Calculated properties

At the PBEsol level, a (112̄0)-oriented film of PdNi (approximately 8 Å thick) shows a net magnetic moment of 0.5 μB/atom. At the PBEsol level, CoAgCu in P2/m shows a net magnetic moment of 0.5 μB/atom. At the r²SCAN level, a (110)-oriented film of Ir₅CoAl₄ (approximately 8 Å thick) shows a net magnetic moment of 0.3 μB/atom. At the r2SCAN+rVV10 level, the (010) surface of MnPt₂Zn₈ in Immm (t_film = 3.5 Å) (remark: not the ground state) shows a net magnetic moment of 0.4 μB/atom. At the r2SCAN+SOC level, the (0001) surface of Fe₃Si in P6₃/mmc (t_film = 6.1 Å) shows a net magnetic moment of 1.8 μB/atom. At the HSE12 level, CsVSSe₂ in P1̄ shows a net magnetic moment of 0.2 μB/atom. According to HSEsol, the (010) surface of Ca₂NiWO₆ in P2₁/c (t_film = 8.3 Å) has a net magnetic moment of 0.2 μB/atom. According to PBEsol, the (100) surface of WFeIr2 in I4/mmm (5.7 Å film) has a net magnetic moment of 0.6 μB/atom. At the PBEsol+SOC level, Sm₂CrMoO₈ in I4̄m2 shows a net magnetic moment of 1.0 μB/atom. At the vdW-DF-cx level, MgY₂Ni₉ in R3m shows a net magnetic moment of 0.0 μB/atom. According to r²SCAN, HfZrCo2Ni2In2 in P-4m2 has a net magnetic moment of 0.5 μB/atom. At the HSE03 level, the (010) surface of CoNi in Pnma (t_film = 7.9 Å) shows a net magnetic moment of 1.4 μB/atom.